Calculated properties

We ran r2SCAN+rVV10 on GeTe (100) [Fm-3m] with a TiAlN2 (001) [P4/mmm] [rock salt (100)] overlayer and found that its shortest distance across the interface is 2.87 angstrom and its dipole potential step across the interface is -2.22 eV. When CrI3 (0001) [R-3] with a CoPt (101) [P4/mmm] overlayer is calculated with r2SCAN+rVV10 (remark: this method failed a lab check: work of separation), the work of separation W_sep is 0.75 J/m².